DFT results

| Compound | Space group | Theory | Average distance from Tl to its 3 nearest neighbors [Å] | Average distance from K to its 3 nearest neighbors [Å] |
|---|---|---|---|---|
| Sr2K3TlO4 | Cm | rVV10 | 2.474 | 2.607 |